HSE06 predicts that the complex formed by a substitutional Cd impurity at the Ga site and a substitutional Al impurity at the Ga site in Ga1 N1 (charge 0, spin 1/2, about Cs symmetry, nucleus: Ga with 4 N at 1.94 to 1.95 Å, 3.52 Å from the atom with the most spin) has a quadrupole coupling eQVzz/h of ⁶⁹Ga of -1.94 MHz, a field-gradient asymmetry η of 0.63, a net spin on the atom (in its Voronoi cell) of -0.002 electrons, a net s spin on the atom (in its PAW sphere) of -0.001 electrons, a net p spin on the atom (in its PAW sphere) of -0.002 electrons and a net d spin on the atom (in its PAW sphere) of 0.001 electrons.